crystal; space group; functional; incompressibility [GPa]
thallium lead triiodide; R-3; HSE06; 13
Y₂TeH₄; R-3m; MACE-MPA-0 (machine-learned potential); 75
Y₂SeS₂; C2/m; PBEsol; 49
AgCuZnSiTe₂Se₂; P1; HISS; 55
Ag₃Sc₂Au₂Zn; P-4m2; SevenNet-l3i5 (machine-learned potential); 101
TaZnAl; P4/nmm; PBEsol; 126
Ti₂ZnNi₃Al₂; P-4m2; PBEsol; 163
AgTlS; P-6m2; MACE-MPA-0 (machine-learned potential); 38
Mg₄AuCu₃; P4/mmm; PBEsol; 81
Ba₃PbSbSe₂Br; Immm; PBEsol; 36
Mg₄TeS₂Se; Pmm2; PET-OMAD-S (machine-learned potential); 47
V₃Cu₄; P6/mmm; PBEsol; 164
MgCdO2; R3m; SOGGA; 109
YSc₂AlN₄; Cmmm; PBEsol; 205
Sc₂Si₄O₁₁; P-1; HSE06+D3(BJ); 69
FeNi₅; Cmmm; PBEsol; 227
CaZn₂O₃; Immm; rigid-ion Morse (force field); 140
Ta₃VPt₄; I4/mmm; PET-OMAD-S (machine-learned potential); 264
magnesium tin nitride; P3m1; r²SCAN; 129
In₃AlAs₃Bi; R3m; PET-MAD-S 1.6 (machine-learned potential); 52
MoSi₅Ge₆; P3m1; PBEsol; 82
In2Ga2N3As; Cm; PBEsol; 108
Cs₂NbOF₅; I4mm; MACE-MPA-0 (machine-learned potential); 12
chalcopyrite AgTlSe₂; -; PET-OMAD-S (machine-learned potential); 48